First-principles data

| Compound | Space group | Functional | Optical absorption edge at 1 μm⁻¹ (direct transitions only) [eV] | Calculated absorption onset relative to the band gap [eV] | Optical absorption edge at 10 μm⁻¹ (direct transitions only) [eV] | Direct absorption coefficient at 589 nm [per μm] | Ideal solar conversion efficiency of a 0.5 micron thick PV cell without phonon-assisted absorption [%] |
|---|---|---|---|---|---|---|---|
| monoclinic RbSrGeCl5 | C2/c | r2SCAN+rVV10 shifted to the HSE06 gap | 4.91 | 0.03 | 4.99 | 0.00 | 0.0 |
| monoclinic Hg2CdGeF6 | C2/m | r2SCAN+rVV10 shifted to the HSE06 gap | 3.35 | 0.15 | 4.25 | 0.00 | 1.9 |
| monoclinic CsAcCoO4 | P2_1/m | r2SCAN+U shifted to the HSE06 gap | 3.20 | 0.04 | 3.64 | 0.00 | 2.7 |
| Ba2AlF7 | C2/c | r2SCAN shifted to the HSE06 gap | 9.02 | 0.19 | 9.89 | 0.00 | 0.0 |
| monoclinic C10H8ClN3O4 | P2_1 | r2SCAN+rVV10 shifted to the HSE06 gap | 3.63 | 0.05 | 3.67 | 0.00 | 0.8 |
| MgZnMnF6 | P-31c | r2SCAN+U shifted to the HSE06 gap | 6.44 | 1.16 | 8.39 | 0.00 | 0.0 |
| trigonal LiTl2CrCl6 | P-3m1 | r2SCAN+U+rVV10 shifted to the HSE06 gap | 3.98 | 0.12 | 4.51 | 0.00 | 0.1 |
| tetragonal Cs2MgI2Br2 | I4/mmm | r2SCAN shifted to the HSE06 gap with spin–orbit coupling | 4.13 | 0.30 | 5.38 | 0.00 | 0.0 |
| orthorhombic CsYbI3 | Pnma | r2SCAN shifted to the HSE06 gap with spin–orbit coupling | 2.95 | 0.01 | 6.80 | 0.00 | 5.1 |
| monoclinic Rb3Ni2PaO6 | C2/m | r2SCAN+U shifted to the HSE06 gap | 4.90 | 0.26 | 5.61 | 0.00 | 0.0 |
| rhombohedral SrTcCl6 | R-3 | r2SCAN+rVV10 shifted to the HSE06 gap | 3.19 | 0.12 | 3.37 | 0.00 | 2.5 |
| trigonal Mg2MnBr6 | P-31m | r2SCAN+U+rVV10 shifted to the HSE06 gap | 5.22 | 0.21 | 5.75 | 0.00 | 0.0 |